DFT results

the transition state of the gas-phase silylation MoBr4 + SiHCl3 → Mo(SiCl3)Br3 + HBr, triplet path | ωB97X-V | H-Br distance (forming bond): 1.75 Å | Mayer bond order of the developing hydrogen–bromine bond: 0.37
gas-phase protonolysis TS for MoO$_{2}$(CH$_{3}$O)Br + CH$_{3}$OH → MoO$_{2}$(CH$_{3}$O)$_{2}$ + HBr, on the S = 0 spin surface | ωB97X-D3(BJ) | H-Br distance (forming bond): 1.60 Å | Mayer bond order of the developing hydrogen–bromine bond: 0.64
transition state for the gas-phase protolysis reaction SiBr4 + (CH3)2NNH2 → SiBr3NHN(CH3)2 + HBr, along the singlet reaction coordinate | ωB97X-D3(BJ) | H-Br distance (forming bond): 2.02 Å | Mayer bond order of the developing hydrogen–bromine bond: 0.31
the transition state of the gas-phase protolysis NbBr5 + (CH3)3CNH2 → Nb((CH3)3CNH)Br4 + HBr, singlet path | ωB97X-D3(BJ) | H-Br distance (forming bond): 1.53 Å | Mayer bond order of the developing hydrogen–bromine bond: 0.73
entrance-channel complex of the gas-phase ScBr$_{2}$Cl + HCl → ScBrCl$_{2}$ + HBr protolysis, singlet state | ωB97X-D3(BJ) | d(H–Br) for the bond formed by the reaction: 2.77 Å | Mayer bond order of the H–Br bond formed in the reaction: 0.03